DFT results

Ba4Zn4Ge19 in No. 161
functional: hybrid DFT (HSE06)
calculated band gap: 0.55 eV